| Compound | Space group | Case | Theory | Energy difference ΔE with respect to the C2 arrangement having 54% dissimilar-atom pairs [meV/atom] |
|---|---|---|---|---|
| O3SSi2 | C2 | C2 order with 38% unlike pairs | r²SCAN | -22.45 |